At the r2SCAN+rVV10 level, the reaction MoO2(acac)* + H2 → MoHO(OH)(acac)* on amorphous Si3N4 with 4.3 NH2 and 4.3 NH per nm², carrying the product of N-H* + MoO2(acac)2 → N-MoO2(acac)* + Hacac (2.33 nm² periodic slab model) (remark: not checked against measurements; its edge-sharing tetrahedra may be unusually reactive; one patch of a glass that a learned potential made; the precursor's own reaction is doubtful; the reference surface relaxed to a lower form; the slab has a lower form) shows an E$_{a}$ from the adsorbed state of 1.43 eV, a ΔE‡ relative to the separated reactants of 1.37 eV and a final-state energy with products adsorbed, relative to reactants at infinite separation of 0.45 eV.
At the r2SCAN+rVV10 level, the reaction Ru(dmbd)(CO)3 → RuC9H10O3* (in which its C bonds to the surface's O; Ru(dmbd)(CO)3 = tricarbonyl(2,3-dimethylbutadiene)ruthenium) on pristine amorphous Al$_{2}$O$_{3}$ (1.11 nm² periodic slab model) (remark: this method missed its lab check on barriers; one patch of a glass that a learned potential made) shows an E$_{a}$ from the adsorbed state of 0.48 eV and a ΔE‡ relative to the separated reactants of -0.77 eV.
According to r2SCAN+rVV10, the reaction Hf(OtBu)4 → C16H35HfO4* + H* (by C-H scission, on the surface's metal atoms; Hf(OtBu)4 = tetrakis(tert-butoxo)hafnium) on 0.25 ML O(hcp)/Ru(0001) in the (2×2) phase (1.76 nm² periodic slab model) (remark: this method missed its lab check on barriers; includes a rearrangement of the surface) has an E$_{a}$ from the adsorbed state of 0.56 eV.
According to r2SCAN+rVV10, the reaction MoH(C5H5)2* + H2 → MoH2(C5H5)2* + H* (with that H on an atom that held the fragment) on TiN(111), with a full layer of O in the places of the next N, and H on one O in three, carrying the product of O-H* + MoCp2H2 → O-MoH(C5H5)2* + H2 (0.93 nm² periodic slab model) (remark: not checked against measurements; a structure isn't fully relaxed; the precursor's own reaction is doubtful; the reference surface relaxed to a lower form) has an E$_{a}$ from the adsorbed state of 0.97 eV and a ΔE‡ relative to the separated reactants of 0.85 eV.
At the ωB97M-V//r2SCAN+rVV10 level, the reaction C4H7O2* + H2 → nPrCOOH + H* at a full inhibitor layer of butanoic acid (bound by nPrCOOH + OH* → C4H7O2* + H2O; 0.7 per nm²) on amorphous SiO$_{2}$ with a methylated surface, used as a model of SiOCH, having 2.8 Si-CH$_{3}$ and 1.4 OH per square nanometer (1.45 nm² periodic slab model) (remark: r2SCAN+rVV10 missed its lab check on layers' densities and losses; one patch of a glass that a learned potential made; the slab may have a lower form) shows an E$_{a}$ from the adsorbed state of 1.70 eV, a ΔE‡ relative to the separated reactants of 1.59 eV, a final-state energy with products adsorbed, relative to reactants at infinite separation of 0.57 eV, an E(separated products) − E(separated reactants) of 1.23 eV and a byproduct desorption energy, E$_{des}$ of 0.67 eV.
At the ωB97M-V//r2SCAN+rVV10 level, the reaction C4H11O3Si* + H* → Si(nBu)(OH)3 at a full inhibitor layer of butyltrihydroxysilane (bound by Si(nBu)(OH)3 + OH* → SiC4H11O3* + H2O; 4.2 per nm²) on amorphous HfO2 with 6.7 OH per nm² (1.19 nm² cell) (remark: r2SCAN+rVV10 missed its lab check on layers' densities and losses; one patch of a glass that a learned potential made; the reference surface relaxed to a lower form) shows an activation barrier of 0.96 eV, a reaction energy before product desorption of 0.32 eV, a reaction energy to the separated products of 2.70 eV and a byproduct desorption energy, E$_{des}$ of 2.37 eV.
According to r2SCAN+rVV10, the reaction Ta(NtBu)(NMe2)3 → C10H26N4Ta* + H* (by C-H scission; Ta(NtBu)(NMe2)3 = (tert-butylimido)tris(dimethylamido)tantalum) at a full inhibitor layer of butanethiol (bound by BuSH → C4H9S* + ½ H2; 5.9 per nm²), less one molecule per cell, on bare Mo(110) surface (1.54 nm² periodic slab model) (remark: not checked against measurements; from a constrained structure, not a true saddle; its electronic state is in doubt) has an E$_{a}$ from the adsorbed state of 3.31 eV.
At the r2SCAN+rVV10 level, the reaction Mo(cht)(CO)3 → Mo(cht)(CO)2* + CO* (Mo(cht)(CO)3 = tricarbonyl(cycloheptatriene)molybdenum) on bare Co(0001) surface (0.84 nm² periodic slab model) (remark: this method missed its lab check on barriers) shows an E$_{a}$ from the adsorbed state of 0.16 eV and a ΔE‡ relative to the separated reactants of -2.72 eV.
At the r2SCAN+rVV10 level, the reaction C5H13O3Si* + H* → C5H14O3Si at a full inhibitor layer of trimethoxy(propyl)silane (bound by Si(nPr)(OMe)3 + H* → SiC5H13O2* + CH4O; 2.0 per nm²) on amorphous WO3 with 4.1 OH per nm² (a model of tungsten's native oxide) (1.46 nm² cell) (remark: this method missed its lab check on layers' densities and losses; one patch of a glass that a learned potential made; the reference surface relaxed to a lower form) shows an activation barrier of 2.00 eV and a reaction energy before product desorption of 0.68 eV.
At the HSE06-D3(BJ)//r2SCAN+rVV10 level, the reaction Si-H* + MoOCl4 → Si-Cl* + MoHOCl3 on Si(110) surface with each topmost Si atom capped by one hydrogen atom (1.25 nm² periodic slab model) (remark: r2SCAN+rVV10 missed its lab check on barriers; an electron probably moves on adsorption; its electronic state is in doubt; the path was followed in a higher electronic state) shows an E$_{a}$ from the adsorbed state of 1.27 eV.
At the ωB97M-V//r2SCAN+rVV10 level, the reaction Cl* + Si3H8 → H* + SiH(SiH3)2Cl on chlorine-passivated Si$_{0.5}$Ge$_{0.5}$(100)-(2×1) surface with a single Cl on every dimer atom (1.22 nm² periodic slab model) (remark: r2SCAN+rVV10 missed its lab check on barriers; one random arrangement of the alloy) shows an E$_{a}$ from the adsorbed state of 1.36 eV and a ΔE‡ relative to the separated reactants of 0.98 eV.
According to rev-vdW-DF2//r2SCAN+rVV10, the reaction PC8H19O3* → C8H18 + PHO3* at a full inhibitor layer of octylphosphonic acid (bound by OctPO3H2 → PC8H18O3* + ½ H2; 5.4 per nm²) on bare W(110) surface (1.48 nm² periodic slab model) (remark: r2SCAN+rVV10 missed its lab check on layers' densities and losses) has an activation barrier of 1.82 eV.
According to r2SCAN+rVV10, the reaction Ru(tmm)(CO)3 → Ru(tmm)(CO)2* + CO* (and then CO leaves to the gas; Ru(tmm)(CO)3 = tricarbonyl(trimethylenemethane)ruthenium) on c(2×2)-Cl phase on Cu(100), half a monolayer in the fourfold hollow sites (1.01 nm² periodic slab model) (remark: this method missed its lab check on barriers; a higher saddle may lie on the way) has an E$_{a}$ from the adsorbed state of 2.17 eV and a ΔE‡ relative to the separated reactants of 1.71 eV.
At the r2SCAN+rVV10 level, the reaction N-H* + Ru(PhEt)(Et-chd) → N-Ru(Et-chd)(PhEt·H)* (Ru(PhEt)(Et-chd) = (1-ethyl-1,4-cyclohexadiene)(ethylbenzene)ruthenium) on amorphous Si2N2O with 1.7 NH2, 3.4 OH and 3.4 NH per nm² (1.18 nm² cell) (remark: this method missed its lab check on barriers; a lower path may exist; crowded by its periodic images; its edge-sharing tetrahedra may be unusually reactive; one patch of a glass that a learned potential made; the slab has a lower form) shows an E$_{a}$ from the adsorbed state of 2.05 eV and a ΔE‡ relative to the separated reactants of 1.07 eV.